Crystal; Space group; Theory; Net magnetic moment [μB/atom]
AgZn2AlTeS3; Pmn21; r²SCAN; 0.0